crystal, space group, system, experiment, functional, remark, result
TePI, P3m1, -, -, PET-MAD-S 1.6+D3(BJ) (machine-learned potential), -, B0 26 GPa
ordered Cd0.5Hg0.5S, "Pmn2_1, #31", -, -, PET-OMat-S (machine-learned potential), -, atomic volume 26.6 Å3/atom
PbBe4SSe4, "I-4m2, #119", using the CdBe4SSe4 cell parameters, -, PET-MAD-S 1.6 (machine-learned potential), without LO-TO splitting, highest optical phonon frequency at Γ 598 cm⁻¹
Cu2CdSiSSe3, "Cm, #8", "+1.6% [100] uniaxial strain, lateral dimensions fixed", -, PBE0, -, calculated smallest valence-to-conduction band gap at the same k-point 2.300 eV; energy difference ΔE with respect to the unstrained lattice 1.850 meV/atom; σ_uniaxial (tensile > 0) 1.698 GPa
Mg2Hg2Zn3Te7, R3m, -, -, PBEsol0+SOC, -, atomic volume 30.9 Å3/atom
MgCdZn4Se2Te4, "C222, #21", "[100], [010] shear strain component = +3.6%", -, r2SCAN, -, energy difference ΔE with respect to the unstrained lattice 2.989 meV/atom; shear stress 0.939 GPa
Rb2SeCl4Br2, I4/mmm, -, -, PBEsol+D3(BJ)-ATM, -, elastic stiffness constant C33 27.74 GPa; elastic stiffness constant C44 13.52 GPa; polycrystalline Poisson's ratio ν (Hill average) 0.272; polycrystalline longitudinal sound velocity 2.945 km/s; aggregate shear-wave velocity VS 1.649 km/s; elastic Debye temperature θD 181.7 K
Hf2MoCN2, "Imm2, #44", -, -, PBEsol, -, atomic volume 11.2 Å3/atom
chalcopyrite MgGeP2, -, -, "MgGeP2 (sphalerite, F-43m): band gap = 2.0 eV", vdW-DF-cx, -, calculated smallest valence-to-conduction band gap at the same k-point 1.475 eV
ordered In0.75Ga0.125Al0.125Sb, "R3m, #160", -, -, HISS+SOC, -, calculated bandgap energy 0.19 eV
Pt3Rh, Pm-3m, -, -, TASK, -, D(E) averaged from about 0.2 eV below to about 0.2 eV above EF 1.669 states/eV per atom; average vF 3.697 10⁵ m/s
YGa2AlN4, "I-4, #82", -, -, r2SCAN+rVV10, -, effective mass of electrons 0.26 m₀
RhAg4, "I4/m, #87", -2.4% [001] uniaxial strain, -, PBEsol, without LO-TO splitting, highest optical phonon frequency at Γ 181 cm⁻¹
Nb2MoRu9, P-3m1, -, -, PET-MAD-S 1.6 (machine-learned potential), -, atomic volume 14.4 Å3/atom
ordered LiBS0.5TeSe0.5, "C2, #5", -, -, PBEsol, -, calculated smallest valence-to-conduction band gap at the same k-point 1.380 eV
Rb2TeO3, "P321, #150", under biaxial strain of -0.75% in the (0001) plane, -, HSE06, -, calculated smallest valence-to-conduction band gap at the same k-point 4.968 eV; energy difference ΔE with respect to the unstrained lattice 0.451 meV/atom; mean in-plane normal stress in the tension-positive convention -0.398 GPa